Calculated properties

* Fe4CoAl2 (space group R-3m), Pb substituting for Al, 1 in 8: PBEsol+DMFT maximum long-time d-shell magnetic moment in the paramagnetic phase 1.974 μB, max. d-shell μ_inst 2.402 μB
* La4YAu5 (space group P4/mmm): SevenNet-0 (machine-learned potential) bulk modulus K 68 GPa
* Sr2Ni3 (space group Immm): HISS theoretical band-gap energy 0.0 eV
* intermetallic WCr(001) (space group Imma), 4.3-Å-thick slab: HISS+SOC (remark: doubtful: it includes the strain energy of another functional's geometry) surface energy γ 3.7 J/m2
* intermetallic CrRu3Al2 (space group Cmmm): rev-vdW-DF2 theoretical band-gap energy 0.0 eV
* ordered Ta0.2Nb0.8N (space group Cm), O_N center (site 4 of 5), 10% O doping: GGA-PBEsol density of electronic states g(E) within roughly 0.4 eV on either side of the Fermi level 0.158 states/eV per atom
* lanthanum gold germanide (LaAu2Ge2) (space group I4/mmm): GGA-PBEsol density of electronic states g(E) within roughly 0.4 eV on either side of the Fermi level 0.289 states/eV per atom
* intermetallic Fe7Co2(10-10) (space group P-3m1), 13.7-Å-thick slab: PET-OMat-S (machine-learned potential) surface energy γ 2.7 J/m2